Computed values

Cd1 F6 Fe1 (No. 5) was studied in r²SCAN+U, where its volumetric mass density equals 4.41 g cm⁻³ and its formation energy with respect to competing phases equals 21 meV per atom.

TlMn2CrO6 (P-1) was studied in r²SCAN+rVV10, where its volumetric mass density equals 5.94 g cm⁻³, its formation energy with respect to competing phases equals 69 meV per atom and its atomization energy per atom equals 4.95 eV/atom.

Within r²SCAN+rVV10, I1 N1 Th1 (No. 129) is found to have a volumetric mass density of 7.92 g cm⁻³, a formation energy with respect to competing phases of -370 meV per atom and an atomization energy per atom of 6.26 eV/atom.

Within r2SCAN, Cl4 K1 Mo1 (No. 146) is found to have a volumetric mass density of 2.67 g cm⁻³, a formation energy with respect to competing phases of 11 meV per atom and an atomization energy per atom of 3.52 eV/atom.

Ag1 Co1 S2 (No. 194) was studied in r²SCAN+rVV10, where its volumetric mass density equals 5.67 g cm⁻³, its formation energy with respect to competing phases equals -29 meV per atom and its atomization energy per atom equals 3.99 eV/atom.

B2 F8 Mg1 (No. 164) was studied in vdW-DF-cx, where its volumetric mass density equals 2.73 g cm⁻³ and its formation energy with respect to competing phases equals 36 meV per atom.

Experimentally, MgGeN2 (Pna21) has a density of 4.41 g/cm³ (X-ray density, X-ray powder diffraction). Within PBE, wurtzite-derived MgGeN₂ is found to have a volumetric mass density of 4.29 g cm⁻³, a formation energy with respect to competing phases of -243 meV per atom and an atomization energy per atom of 4.50 eV/atom.

LuYCl6 (Amm2) was studied in r²SCAN+rVV10, where its volumetric mass density equals 4.25 g cm⁻³, its formation energy with respect to competing phases equals 8 meV per atom and its atomization energy per atom equals 4.75 eV/atom.

ilmenite-type TiSnO3 (R-3) was studied in r2SCAN, where its volumetric mass density equals 4.43 g cm⁻³, its formation energy with respect to competing phases equals 11 meV per atom and its atomization energy per atom equals 5.84 eV/atom.

Within r2SCAN, CaLuAlO4 (C2) is found to have a volumetric mass density of 6.56 g cm⁻³ and an atomization energy per atom of 6.52 eV/atom.

In4 Sr1 (No. 139) was studied in PBE, where its volumetric mass density equals 5.97 g cm⁻³, its formation energy with respect to competing phases equals 16 meV per atom, its atomization energy per atom equals 2.45 eV/atom and its D(E_F) equals 0.23 per eV per atom.

Within r2SCAN, BaMn₂CmO₆ (No. 123) is found to have a volumetric mass density of 8.39 g cm⁻³, a formation energy with respect to competing phases of 29 meV per atom, an atomization energy per atom of 5.65 eV/atom and a D(E_F) of 0.10 per eV per atom.

Within r²SCAN+rVV10, K2Mn3O4 (Ibam) is found to have a volumetric mass density of 3.94 g cm⁻³, a formation energy with respect to competing phases of 12 meV per atom and an atomization energy per atom of 4.42 eV/atom.

Within r²SCAN+rVV10, CuBrCl (Cm) is found to have a volumetric mass density of 4.28 g cm⁻³, a formation energy with respect to competing phases of 2 meV per atom and an atomization energy per atom of 2.92 eV/atom.

H1 Sc2 (No. 224) was studied in PBE, where its volumetric mass density equals 2.93 g cm⁻³, its atomization energy per atom equals 3.79 eV/atom and its D(E_F) equals 1.27 per eV per atom.

Within r2SCAN, ScNi4B (P6/mmm) is found to have a volumetric mass density of 7.03 g cm⁻³, a formation energy with respect to competing phases of 18 meV per atom, an atomization energy per atom of 5.25 eV/atom and a D(E_F) of 0.42 per eV per atom.